A C atom (bonded to 3 C at 1.52 to 1.53 Å; 0.5 Å from the defect's centre; 3.3 Å into the 4H-SiC from the interface at the C face (000-1) of 4H-SiC) at a Si vacancy (charge +2; 3.8 Å into the 4H-SiC from the interface at the C face (000-1) of 4H-SiC) in a stack of 4H-SiC with SiO₂ films on its polar faces was studied in HSE06 (remark: one small model of the interface; atoms move off their sites), where its C IAO charge (ground state) equals 0.17 e.